Simulation summary

InAs/In0.75Ga0.25As0.625Sb0.375 on AlSb(001) by HSE06+SOC => conduction band offset ΔEc (positive if lower in InAs) 0.165 eV, valence band offset ΔEv (positive if lower in In₀.₇₅Ga₀.₂₅As₀.₆₂₅Sb₀.₃₇₅) -0.266 eV, computed energy gap of InAs 0.175 eV, computed energy gap of In₀.₇₅Ga₀.₂₅As₀.₆₂₅Sb₀.₃₇₅ 0.074 eV
InP/In0.625Al0.375As0.5625P0.4375 on InP(001) by HSE06+SOC => conduction band offset ΔEc (positive if lower in InP) 0.238 eV, valence band offset ΔEv (positive if lower in In₀.₆₂₅Al₀.₃₇₅As₀.₅₆₂₅P₀.₄₃₇₅) -0.112 eV, computed energy gap of InP 1.384 eV, computed energy gap of In₀.₆₂₅Al₀.₃₇₅As₀.₅₆₂₅P₀.₄₃₇₅ 1.510 eV
InₓGa₁₋ₓSb (x = 0.625)/InAs₁₋ₓSbₓ (x = 0.6875) heterojunction, pseudomorphic on InAs₀.₃₁₂₅Sb₀.₆₈₇₅(110) by HSE06+SOC (remark: a layer has next to no gap) => conduction band offset ΔEc (positive if lower in In₀.₆₂₅Ga₀.₃₇₅Sb) -0.293 eV, valence band offset ΔEv (positive if lower in InAs₀.₃₁₂₅Sb₀.₆₈₇₅) 0.135 eV, computed energy gap of In₀.₆₂₅Ga₀.₃₇₅Sb 0.092 eV, computed energy gap of InAs₀.₃₁₂₅Sb₀.₆₈₇₅ -0.066 eV
Zn₀.₄₃₇₅Cd₀.₅₆₂₅S₀.₅₆₂₅Te₀.₄₃₇₅/GaAs₀.₄₃₇₅P₀.₁₈₇₅Sb₀.₃₇₅ heterojunction, pseudomorphic on InP(110) by HSE06+SOC (remark: this method failed a lab check: barrier for electrons) => conduction band offset ΔEc (positive if lower in Zn₀.₄₃₇₅Cd₀.₅₆₂₅S₀.₅₆₂₅Te₀.₄₃₇₅) -0.029 eV
Hg0.3125Cd0.6875S/InP on InP(110) by HSE06+SOC (remark: this method failed a lab check: barrier for electrons) => conduction band offset ΔEc (positive if lower in Hg₀.₃₁₂₅Cd₀.₆₈₇₅S) 0.493 eV
InₓGa₁₋ₓAs (x = 0.3125)/AlAs₁₋ₓPₓ (x = 0.1875) heterojunction, pseudomorphic on GaAs(110) by HSE06+SOC => conduction band offset ΔEc (positive if lower in In₀.₃₁₂₅Ga₀.₆₈₇₅As) 0.275 eV, valence band offset ΔEv (positive if lower in AlAs₀.₈₁₂₅P₀.₁₈₇₅) 0.810 eV, computed energy gap of In₀.₃₁₂₅Ga₀.₆₈₇₅As 0.901 eV, computed energy gap of AlAs₀.₈₁₂₅P₀.₁₈₇₅ 1.986 eV
AlAs₁₋ₓPₓ (x = 0.25)/GaAs₁₋ₓPₓ (x = 0.4375) heterojunction, pseudomorphic on In₀.₁₂₅Ga₀.₈₇₅P(001) by HSE06+SOC => conduction band offset ΔEc (positive if lower in AlAs₀.₇₅P₀.₂₅) 0.554 eV, valence band offset ΔEv (positive if lower in GaAs₀.₅₆₂₅P₀.₄₃₇₅) -0.470 eV, computed energy gap of AlAs₀.₇₅P₀.₂₅ 1.795 eV, computed energy gap of GaAs₀.₅₆₂₅P₀.₄₃₇₅ 1.879 eV
GaAs₁₋ₓSbₓ (x = 0.625)/Al₀.₉₃₇₅Ga₀.₀₆₂₅As₀.₅Sb₀.₅ heterojunction, pseudomorphic on InAs₀.₃₁₂₅P₀.₆₈₇₅(110) by HSE06+SOC => conduction band offset ΔEc (positive if lower in GaAs₀.₃₇₅Sb₀.₆₂₅) 0.453 eV, valence band offset ΔEv (positive if lower in Al₀.₉₃₇₅Ga₀.₀₆₂₅As₀.₅Sb₀.₅) 0.531 eV, computed energy gap of GaAs₀.₃₇₅Sb₀.₆₂₅ 0.588 eV, computed energy gap of Al₀.₉₃₇₅Ga₀.₀₆₂₅As₀.₅Sb₀.₅ 1.572 eV
In₀.₂₅Al₀.₃₇₅Ga₀.₃₇₅P/AlₓGa₁₋ₓP (x = 0.0625) heterojunction, pseudomorphic on GaP(001) by HSE06+SOC => conduction band offset ΔEc (positive if lower in In₀.₂₅Al₀.₃₇₅Ga₀.₃₇₅P) 0.271 eV, valence band offset ΔEv (positive if lower in Al₀.₀₆₂₅Ga₀.₉₃₇₅P) -0.057 eV, computed energy gap of In₀.₂₅Al₀.₃₇₅Ga₀.₃₇₅P 2.011 eV, computed energy gap of Al₀.₀₆₂₅Ga₀.₉₃₇₅P 2.225 eV
In₀.₇₅Ga₀.₂₅As₀.₆₂₅Sb₀.₃₇₅/GaSb heterojunction, pseudomorphic on GaSb(001) by HSE06+SOC => conduction band offset ΔEc (positive if lower in In₀.₇₅Ga₀.₂₅As₀.₆₂₅Sb₀.₃₇₅) 0.722 eV, valence band offset ΔEv (positive if lower in GaSb) -0.238 eV, computed energy gap of In₀.₇₅Ga₀.₂₅As₀.₆₂₅Sb₀.₃₇₅ 0.105 eV, computed energy gap of GaSb 0.589 eV
YₓBi₁₋ₓScO₃ (x = 0.5)/CaHfₓTi₁₋ₓO₃ (x = 0.25) heterojunction, pseudomorphic on NaTaO₃(001) by a dielectric-dependent hybrid+SOC (remark: this method failed a lab check: barrier for electrons) => conduction band offset ΔEc (positive if lower in Y₀.₅Bi₀.₅ScO₃) -1.236 eV
PbHf0.75Ti0.25O3/Ca0.5Pb0.5Sn0.5Ti0.5O3 on Ca0.5Pb0.5Sn0.5Ti0.5O3(001) by a dielectric-dependent hybrid+SOC (remark: this method failed a lab check: barrier for electrons) => conduction band offset ΔEc (positive if lower in PbHf₀.₇₅Ti₀.₂₅O₃) 0.728 eV
InₓGa₁₋ₓAs (x = 0.1875)/InₓGa₁₋ₓP (x = 0.875) heterojunction, pseudomorphic on InP(001) by HSE06+SOC => conduction band offset ΔEc (positive if lower in In₀.₁₈₇₅Ga₀.₈₁₂₅As) 0.226 eV, valence band offset ΔEv (positive if lower in In₀.₈₇₅Ga₀.₁₂₅P) 0.493 eV, computed energy gap of In₀.₁₈₇₅Ga₀.₈₁₂₅As 0.626 eV, computed energy gap of In₀.₈₇₅Ga₀.₁₂₅P 1.345 eV
MgS₁₋ₓTeₓ (x = 0.8125)/CdₓMg₁₋ₓTe (x = 0.5625) heterojunction, pseudomorphic on CdTe(001) by HSE06+SOC => conduction band offset ΔEc (positive if lower in MgS₀.₁₈₇₅Te₀.₈₁₂₅) -0.429 eV, valence band offset ΔEv (positive if lower in Cd₀.₅₆₂₅Mg₀.₄₃₇₅Te) -0.307 eV, computed energy gap of MgS₀.₁₈₇₅Te₀.₈₁₂₅ 2.677 eV, computed energy gap of Cd₀.₅₆₂₅Mg₀.₄₃₇₅Te 1.941 eV
GaAs/In₀.₀₆₂₅Al₀.₉₃₇₅As₀.₉₃₇₅Sb₀.₀₆₂₅ heterojunction, pseudomorphic on GaAs(001) by HSE06+SOC => conduction band offset ΔEc (positive if lower in GaAs) 0.084 eV, valence band offset ΔEv (positive if lower in In₀.₀₆₂₅Al₀.₉₃₇₅As₀.₉₃₇₅Sb₀.₀₆₂₅) 0.376 eV, computed energy gap of GaAs 1.304 eV, computed energy gap of In₀.₀₆₂₅Al₀.₉₃₇₅As₀.₉₃₇₅Sb₀.₀₆₂₅ 1.764 eV
Al₀.₁₈₇₅Ga₀.₈₁₂₅As₀.₂₅Sb₀.₇₅/InₓGa₁₋ₓAs (x = 0.75) heterojunction, pseudomorphic on InP(001) by HSE06+SOC => conduction band offset ΔEc (positive if lower in Al₀.₁₈₇₅Ga₀.₈₁₂₅As₀.₂₅Sb₀.₇₅) -0.940 eV, valence band offset ΔEv (positive if lower in In₀.₇₅Ga₀.₂₅As) 0.484 eV, computed energy gap of Al₀.₁₈₇₅Ga₀.₈₁₂₅As₀.₂₅Sb₀.₇₅ 0.905 eV, computed energy gap of In₀.₇₅Ga₀.₂₅As 0.448 eV
ZnSe/MgS₁₋ₓSeₓ (x = 0.0625) heterojunction, pseudomorphic on Hg₀.₀₆₂₅Mg₀.₉₃₇₅S(110) by HSE06+SOC => conduction band offset ΔEc (positive if lower in ZnSe) 0.577 eV, valence band offset ΔEv (positive if lower in MgS₀.₉₃₇₅Se₀.₀₆₂₅) 1.462 eV, computed energy gap of ZnSe 2.298 eV, computed energy gap of MgS₀.₉₃₇₅Se₀.₀₆₂₅ 4.337 eV
In0.0625Al0.5Ga0.4375N/AlN on Al0.375Ga0.625N(0001) by HSE06+SOC => conduction band offset ΔEc (positive if lower in In₀.₀₆₂₅Al₀.₅Ga₀.₄₃₇₅N) 1.051 eV, computed energy gap of In₀.₀₆₂₅Al₀.₅Ga₀.₄₃₇₅N 3.836 eV, computed energy gap of AlN 5.286 eV
La₀.₅Bi₀.₅Sc₀.₂₅Lu₀.₇₅O₃/SrZrₓSn₁₋ₓO₃ (x = 0.75) heterojunction, pseudomorphic on SrZr₀.₇₅Sn₀.₂₅O₃(001) by a dielectric-dependent hybrid+SOC (remark: this method failed a lab check: barrier for electrons) => conduction band offset ΔEc (positive if lower in La₀.₅Bi₀.₅Sc₀.₂₅Lu₀.₇₅O₃) 1.110 eV
Al₀.₁₈₇₅Ga₀.₈₁₂₅As₀.₅Sb₀.₅/GaAs₁₋ₓSbₓ (x = 0.625) heterojunction, pseudomorphic on InP(001) by HSE06+SOC => conduction band offset ΔEc (positive if lower in Al₀.₁₈₇₅Ga₀.₈₁₂₅As₀.₅Sb₀.₅) -0.110 eV, valence band offset ΔEv (positive if lower in GaAs₀.₃₇₅Sb₀.₆₂₅) -0.235 eV, computed energy gap of Al₀.₁₈₇₅Ga₀.₈₁₂₅As₀.₅Sb₀.₅ 0.993 eV, computed energy gap of GaAs₀.₃₇₅Sb₀.₆₂₅ 0.648 eV
ZnTe/CdS₀.₂₅Se₀.₆₈₇₅Te₀.₀₆₂₅ heterojunction, pseudomorphic on ZnTe(001) by HSE06+SOC => conduction band offset ΔEc (positive if lower in ZnTe) -1.350 eV, valence band offset ΔEv (positive if lower in CdS₀.₂₅Se₀.₆₈₇₅Te₀.₀₆₂₅) 0.752 eV, computed energy gap of ZnTe 1.989 eV, computed energy gap of CdS₀.₂₅Se₀.₆₈₇₅Te₀.₀₆₂₅ 1.391 eV
Ge/Si₀.₃₄₃₇₅Ge₀.₅₉₃₇₅Sn₀.₀₆₂₅ heterojunction, pseudomorphic on Ge(001) by HSE06+SOC => conduction band offset ΔEc (positive if lower in Ge) -0.076 eV, valence band offset ΔEv (positive if lower in Si₀.₃₄₃₇₅Ge₀.₅₉₃₇₅Sn₀.₀₆₂₅) 0.180 eV, computed energy gap of Ge 0.716 eV, computed energy gap of Si₀.₃₄₃₇₅Ge₀.₅₉₃₇₅Sn₀.₀₆₂₅ 0.819 eV
NaTaₓNb₁₋ₓO₃ (x = 0.25)/SrTiO₃ heterojunction, pseudomorphic on NaTa₀.₂₅Nb₀.₇₅O₃(001) by a dielectric-dependent hybrid+SOC (remark: this method failed a lab check: barrier for electrons) => conduction band offset ΔEc (positive if lower in NaTa₀.₂₅Nb₀.₇₅O₃) 0.289 eV
Si/Si₁₋ₓGeₓ (x = 0.15625) heterojunction, pseudomorphic on Si(001) by HSE06+SOC => conduction band offset ΔEc (positive if lower in Si) 0.042 eV, valence band offset ΔEv (positive if lower in Si₀.₈₄₃₇₅Ge₀.₁₅₆₂₅) -0.164 eV, computed energy gap of Si 1.123 eV, computed energy gap of Si₀.₈₄₃₇₅Ge₀.₁₅₆₂₅ 1.001 eV
Si0.34375Ge0.65625/Si0.1875Ge0.8125 on Si0.25Ge0.75(001) by HSE06+SOC => conduction band offset ΔEc (positive if lower in Si₀.₃₄₃₇₅Ge₀.₆₅₆₂₅) 0.168 eV, valence band offset ΔEv (positive if lower in Si₀.₁₈₇₅Ge₀.₈₁₂₅) -0.121 eV, computed energy gap of Si₀.₃₄₃₇₅Ge₀.₆₅₆₂₅ 0.886 eV, computed energy gap of Si₀.₁₈₇₅Ge₀.₈₁₂₅ 0.932 eV
In0.75Al0.25As0.375P0.625/In0.9375Al0.0625P on In0.9375Al0.0625P(001) by HSE06+SOC => conduction band offset ΔEc (positive if lower in In₀.₇₅Al₀.₂₅As₀.₃₇₅P₀.₆₂₅) -0.074 eV, valence band offset ΔEv (positive if lower in In₀.₉₃₇₅Al₀.₀₆₂₅P) 0.115 eV, computed energy gap of In₀.₇₅Al₀.₂₅As₀.₃₇₅P₀.₆₂₅ 1.485 eV, computed energy gap of In₀.₉₃₇₅Al₀.₀₆₂₅P 1.526 eV
CaZrO3/SrHfO3 on Sr0.5Ca0.5Zr0.75Sn0.25O3(001) by a dielectric-dependent hybrid+SOC (remark: this method failed a lab check: barrier for electrons) => conduction band offset ΔEc (positive if lower in CaZrO₃) 0.263 eV
GaP₁₋ₓSbₓ (x = 0.9375)/InAs heterojunction, pseudomorphic on GaSb(001) by HSE06+SOC => conduction band offset ΔEc (positive if lower in GaP₀.₀₆₂₅Sb₀.₉₃₇₅) -0.810 eV, valence band offset ΔEv (positive if lower in InAs) 0.544 eV, computed energy gap of GaP₀.₀₆₂₅Sb₀.₉₃₇₅ 0.529 eV, computed energy gap of InAs 0.263 eV
AlAs₁₋ₓPₓ (x = 0.3125)/InₓGa₁₋ₓAs (x = 0.3125) heterojunction, pseudomorphic on GaAs(001) by HSE06+SOC => conduction band offset ΔEc (positive if lower in AlAs₀.₆₈₇₅P₀.₃₁₂₅) -0.259 eV, valence band offset ΔEv (positive if lower in In₀.₃₁₂₅Ga₀.₆₈₇₅As) -0.792 eV, computed energy gap of AlAs₀.₆₈₇₅P₀.₃₁₂₅ 1.930 eV, computed energy gap of In₀.₃₁₂₅Ga₀.₆₈₇₅As 0.878 eV
Ge/InₓGa₁₋ₓP (x = 0.5) heterojunction, pseudomorphic on Ge(110) by HSE06+SOC (remark: this method failed a lab check: barrier for electrons) => conduction band offset ΔEc (positive if lower in Ge) 0.228 eV
GaAs₁₋ₓPₓ (x = 0.375)/InₓGa₁₋ₓP (x = 0.3125) heterojunction, pseudomorphic on GaAs₀.₆₂₅P₀.₃₇₅(001) by HSE06+SOC => conduction band offset ΔEc (positive if lower in GaAs₀.₆₂₅P₀.₃₇₅) 0.026 eV, valence band offset ΔEv (positive if lower in In₀.₃₁₂₅Ga₀.₆₈₇₅P) 0.304 eV, computed energy gap of GaAs₀.₆₂₅P₀.₃₇₅ 1.817 eV, computed energy gap of In₀.₃₁₂₅Ga₀.₆₈₇₅P 2.146 eV
InP/In₀.₈₁₂₅Al₀.₁₈₇₅As₀.₃₇₅P₀.₆₂₅ heterojunction, pseudomorphic on InP(001) by HSE06+SOC => conduction band offset ΔEc (positive if lower in InP) 0.078 eV, valence band offset ΔEv (positive if lower in In₀.₈₁₂₅Al₀.₁₈₇₅As₀.₃₇₅P₀.₆₂₅) -0.097 eV, computed energy gap of InP 1.384 eV, computed energy gap of In₀.₈₁₂₅Al₀.₁₈₇₅As₀.₃₇₅P₀.₆₂₅ 1.365 eV